Calculations on Y3ZrO6 [R-3] with DFT-r2SCAN yield a bulk modulus B of 153 GPa.

Measurements on Nb2C (hexagonal, P63/mmc) find a cohesive energy of 8.1 eV per atom (atomization energy from thermochemical data at 298 K). Measurements on Nb2C (phase not stated) find a density of 7.8 g/cm³. Calculations on Nb2C [Pnma] with DFT-r2SCAN yield a calculated density of 7.78 g/cc, an energy relative to competing phases of -65 meV per atom, a cohesive energy of the solid of 7.42 eV atom⁻¹ and a density of states at the Fermi level of 0.20 per eV per atom.